Computed values

the study of adsorption in HSE06+D4 (starting from r2SCAN's structures) predicts that the (001) surface of BaSrC3 (space group C2/m) has an adsorption energy ΔE_O calculated with HSE06+D4 of 0.09 eV, an adsorption energy ΔE_S calculated with HSE06+D4 of -1.81 eV and an oxygen adsorption energy minus sulfur adsorption energy using HSE06 with the D4 dispersion correction of 1.91 eV. the study of adsorption in HSE06+D4 (starting from r2SCAN's structures) gives the (102) surface of CuAgAu2 (space group P4/mmm) an adsorption energy ΔE_O calculated with HSE06+D4 of 1.88 eV, an OH adsorption energy (HSE06+D4) of 0.43 eV and a ΔΔE_ads(O − OH) with the D4-corrected HSE06 hybrid functional of 1.46 eV.